tetragonal TiGeO4 (I-4) / vdW-DF2 / volume per atom 21 A^3/atom